When N5NbWZr (C2/m) is calculated with r2SCAN, the magnetic moment is 0.0 μB/atom. When MnS6WZn2 (P-3) is calculated with r2SCAN+rVV10 (remark: the magnetic order is undecided), the largest atomic moment is 3.32 μB, the magnetisation is 0.05 T, the size of the spin polarisation at Fermi level is 52 % and the lead of parallel spins over the best other order is -5 meV per magnetic atom. When Br2O3 (P-1) is calculated with the RPA on formation and cohesion (on r2SCAN's orbitals), the formation energy by the RPA is 0.31 eV per atom and the cohesive energy by the RPA is 1.63 eV per atom. When CrY (Pbcm) is calculated with r2SCAN (remark: the magnetic order is undecided), the magnetic moment is 0.3 μB/atom. We ran r2SCAN on Ta2BeC (P63/mmc) and found that its formation energy is -0.3 eV/atom. When NiGaO3 (Ibca) is calculated with r2SCAN+U, the density is 6.02 g/cm³ and the energy above competing phases is 100 meV/atom. When BaFe2S4 (I422) is calculated with r2SCAN, the density is 3.61 g/cm³, the energy above competing phases is -51 meV/atom and the cohesive energy is 4.49 eV/atom. When Ag2CuHf (P4/nmm) is calculated with r2SCAN, the volume is 17 Å³/atom. When As8CdSi4Zn3 (P1) is calculated with HSE06, the volume is 22 Å³/atom. When Cu3Ga3S8Zn2 (P-4) is calculated with r2SCAN, the density is 4.34 g/cm³, the energy above competing phases is 3 meV/atom and the cohesive energy is 3.70 eV/atom. We ran HSE06 on Ba3Mn2Cu4As2Te4 (I4/mmm) and found that its calculated least direct gap is 1.01 eV. When the (01-12) surface plane of AgHgSbSnSr2 (P3m1) is calculated with r2SCAN+rVV10, the surface energy is 0.8 J/m2.